Calculated properties

At the TPSSh level, a Se substitutional on S in BeAg₂GeS₄ (I4̄) (12.5% Se doping) shows a computed largest spacing between adjacent energy levels near the Fermi level of 2.292 eV and a computed energy gap between occupied and unoccupied states of 2.292 eV.
According to r2SCAN, a (101̄0) slab of La₃RuIn (film thickness ~13 Å, plane indexed on the ordered lattice, Lu replacing the outermost La atoms) has a workfunction of 3.24 eV.
According to HSE06+D3(BJ), Se substituting for S (site 2 of 3) in PtTa2S6 (C2/m) (1 in 18) has an energy of substitution of 0.50 eV.
According to PET-OMat-S (machine-learned potential), Mn₂Pd₃Ag₆ (C2/m) has a Hill shear modulus of 38.42 GPa, a VRH Young's modulus of 102.9 GPa, a highest Gamma-point phonon wavenumber of the calculated cell of 181.4 1/cm, a ν_VRH of 0.340, a longitudinal sound speed in the polycrystalline material of 4.010 km s⁻¹ and an aggregate shear-wave velocity V_S of 1.976 km s⁻¹.
At the MACE-MPA-0 (machine-learned potential) level, NiAuSnSb (P3m1) shows a stiffness matrix element C44 of 34.66 GPa, a ν_VRH of 0.341, a longitudinal sound speed in the polycrystalline material of 3.605 km s⁻¹, an aggregate shear-wave velocity V_S of 1.771 km s⁻¹ and a θ_D from the mean sound velocity of 215.7 K.
According to r2SCAN, WRu₄ (I4/m) has a calculated density of 13.87 g/cm^3, an average nearest-neighbour interatomic distance of 2.658 angstrom, a cell length a of 6.072 angstrom, a cell parameter along the c axis of 3.821 angstrom and an average bond length from Ru to its 12 closest atoms of 2.708 angstrom.
At the HSE06 level, a Ta substitutional on W in MgWRh₂ (P4/mmm) (1/8 substitution) shows an energy of substitution of -1.39 eV.
At the r2SCAN level, the (100) InSn₃ surface (I4/mmm) (9.3 Å thick film) (remark: doubtful) shows a workfunction of 4.23 eV.
At the HSE06 level, the (010) Pb₅CdS₆ surface (C2/m) (12.3 Å thick film) shows a surface energy of 0.27 J m⁻².
According to PBEsol, the (101) Zr₂TiGa₂ surface (P4/mbm) (6.6 Å thick film) has a workfunction of 3.84 eV.
According to SevenNet-0+D3(BJ) (machine-learned potential), As substituting for S (next to 1 Ga and 2 In) in InGaS2Se (Cm) (1 in 12) has an energy of substitution of 1.23 eV.
According to HSE06, Mn₄Co₃Ni (Fmm2) has an electronic DOS in a window of about ±0.4 eV centered on the Fermi energy of 0.524 states/eV per atom.
At the r2SCAN level, TbAl₂Ge₂ (P3̄m1) shows an electronic DOS in a window of about ±0.2 eV centered on the Fermi energy of 1.147 states/eV per atom, a spin polarisation in the vicinity of the Fermi level of -79.73 % and a maximum atom-resolved spin moment of 5.665 μB.
According to HISS+SOC, the (010) double perovskite Sr₂YSbO₆ surface (8.8 Å thick film) has a computed direct gap E_g,dir of 4.603 eV.
At the SCAN+rVV10 level, the (112̄0) Lu₂O₂Se surface (P6₃/mmc) (3.7 Å thick film) (remark: doubtful: it includes the strain energy of another functional's geometry) shows a surface energy of 1.15 J m⁻².
According to MACE-MPA-0 (machine-learned potential), Mg₂Zn₄SeS₄Te (Cm) has a bulk modulus B_0 of 54 GPa.
At the r2SCAN+D3(BJ) level, a neutral Li vacancy defect in LiAgCl₂ (I4̄2d) (32-atom supercell, referenced to the pure elements) shows an energy of formation of 4.35 eV.
According to HSE06, the (100) Ti₃Pt₂NiSi₃ surface (Imm2) (8.1 Å thick film) has an electron affinity χ of 3.99 eV.
At the HSE06 level, KH₃Cu₂S₂O₁₀ (C2/m) (remark: doubtful) shows a computed largest spacing between adjacent energy levels near the Fermi level of 3.811 eV.
At the HSE06 level, AgGaSn₂ (P4/mmm) shows an enthalpy of formation of 0.10 eV atom⁻¹.
At the HSE06 level, the (001) ordered Si₀.₅Sn₀.₅ surface (Fmmm) (5.5-Å-thick slab passivated with hydrogen) shows an ionisation energy of 5.20 eV.
According to MS0, the (100) HfRhSi surface (Pnma) (12.9 Å thick film) (remark: doubtful: it includes the strain energy of another functional's geometry) has a surface energy of 2.65 J m⁻².
According to TM, monoclinic WP₂ has an electronic DOS in a window of about ±0.4 eV centered on the Fermi energy of 0.320 states/eV per atom.
According to TASK, the (100) IrSbS surface (Pca2₁) (12.1 Å thick film) has a computed energy band gap of 0.55 eV.